Mo$_3$NbSe$_7$Te (P1), aluminum-for-molybdenum substitution (next to 5 Se and 1 Te), 1 out of 6 by r2SCAN+D3(BJ) → electronic DOS in a window of about ±0.4 eV centered on the Fermi energy 0.498 states/eV per atom
GaCo$_3$Sc$_4$ (P4/mmm), zinc-for-gallium substitution, 1 out of 4 by DFT-r2SCAN → electronic DOS in a window of about ±0.4 eV centered on the Fermi energy 0.462 states/eV per atom, spin polarization P close to the Fermi level 11.16 %, largest local spin magnetic moment μ$_{spin}$ 1.284 μB
VBaO$_2$H (P4/mmm) by rMS-RPBEl → electronic DOS in a window of about ±0.4 eV centered on the Fermi energy 0.270 states/eV per atom, spin polarization P close to the Fermi level 99.70 %, largest local spin magnetic moment μ$_{spin}$ 1.838 μB
CuInSn2 (P4/mmm) by OFR2 → electronic DOS in a window of about ±0.4 eV centered on the Fermi energy 0.426 states/eV per atom
B$_3$N$_2$As (P3m1), neutral boron-on-arsenic antisite defect (site 1 of 2), 48 atoms per supercell by DFT-HSE06 → electronic DOS in a window of about ±0.4 eV centered on the Fermi energy 0.042 states/eV per atom
CaZn4Ge3 (P4/mmm) by DFT-HSE06 → electronic DOS in a window of about ±0.4 eV centered on the Fermi energy 0.140 states/eV per atom
TaHf$_2$S$_4$Se$_2$ (P3m1), neutral tantalum-on-hafnium antisite defect (next to 6 S), 36 atoms per supercell by DFT-r2SCAN → electronic DOS in a window of about ±0.4 eV centered on the Fermi energy 0.329 states/eV per atom
Fe$_7$B$_3$ (P6$_3$mc), neutral iron monovacancy (site 1 of 3), 40 atoms per supercell by OFR2 → electronic DOS in a window of about ±0.4 eV centered on the Fermi energy 0.667 states/eV per atom, spin polarization P close to the Fermi level -32.11 %, total spin moment m$_s$ of the cell 54.61 μB, largest local spin magnetic moment μ$_{spin}$ 2.316 μB
Ti3Se4 (P63/m), Ga substituting for Ti, 16.7% Ga by DFT (LDA) → electronic DOS in a window of about ±0.4 eV centered on the Fermi energy 0.663 states/eV per atom
CrTi$_3$N$_4$ (Pmmm), neutral chromium-on-titanium antisite defect (site 1 of 2), 32 atoms per supercell by DFT-HSE06 → electronic DOS in a window of about ±0.4 eV centered on the Fermi energy 0.239 states/eV per atom, spin polarization P close to the Fermi level -25.22 %, total spin moment m$_s$ of the cell 10.19 μB, largest local spin magnetic moment μ$_{spin}$ 2.496 μB
CoNi7Si2Ge2 (Pm), Ga substituting for Si (next to 10 Ni), 1 in 4 by rev-vdW-DF2 → electronic DOS in a window of about ±0.4 eV centered on the Fermi energy 0.480 states/eV per atom
In$_2$Rh$_4$V$_3$Nb (Amm2) by DFT-PBEsol (remark: doubtful: the average over energy may be far from the value at the Fermi level itself, and can even change the other way) → electronic DOS in a window of about ±0.4 eV centered on the Fermi energy 0.830 states/eV per atom
Ag$_3$Ni$_3$CoRu (P1) by DFT-r2SCAN → electronic DOS in a window of about ±0.4 eV centered on the Fermi energy 0.925 states/eV per atom, spin polarization P close to the Fermi level -59.71 %, largest local spin magnetic moment μ$_{spin}$ 2.093 μB
Sc4Pt2AgCu (R-3m) by BEEF-vdW → electronic DOS in a window of about ±0.4 eV centered on the Fermi energy 0.753 states/eV per atom
Pd$_3$PtSe$_8$ (C2/m) by DFT (LDA) → electronic DOS in a window of about ±0.4 eV centered on the Fermi energy 0.376 states/eV per atom
NbRhAu (I4mm), neutral Rh-on-Au antisite, 27-atom cell by DFT-r2SCAN → electronic DOS in a window of about ±0.4 eV centered on the Fermi energy 0.545 states/eV per atom
W$_3$Ta (P4/mmm), titanium-for-tungsten substitution (next to 8 W), 1 out of 24 by DFT-r2SCAN → electronic DOS in a window of about ±0.4 eV centered on the Fermi energy 0.439 states/eV per atom
V5Ga3 (I-4m2) by WC → electronic DOS in a window of about ±0.4 eV centered on the Fermi energy 0.779 states/eV per atom
Pd$_4$Lu$_3$ (R$\bar{3}$), gold-for-palladium substitution (site 2 of 3), 1 out of 16 by r2SCAN+D3(BJ)-ATM+SOC → electronic DOS in a window of about ±0.4 eV centered on the Fermi energy 0.467 states/eV per atom
Sn$_3$TaS$_8$ (C2/m), arsenic-for-sulfur substitution (site 3 of 4), 1 out of 24 by r2SCAN+SOC → electronic DOS in a window of about ±0.4 eV centered on the Fermi energy 0.159 states/eV per atom
Y3Ir2Pd (Cmmm), neutral Ir vacancy, 24-atom cell by DFT-PBEsol → electronic DOS in a window of about ±0.4 eV centered on the Fermi energy 0.498 states/eV per atom
CaYAgIn (F-43m) by DFT-PBEsol → electronic DOS in a window of about ±0.4 eV centered on the Fermi energy 0.554 states/eV per atom
IrRuO$_4$ (Cmmm) by optB86b-vdW → electronic DOS in a window of about ±0.4 eV centered on the Fermi energy 0.508 states/eV per atom
Ir$_7$Si (Fm$\bar{3}$m) by DFT (LDA) → electronic DOS in a window of about ±0.4 eV centered on the Fermi energy 0.830 states/eV per atom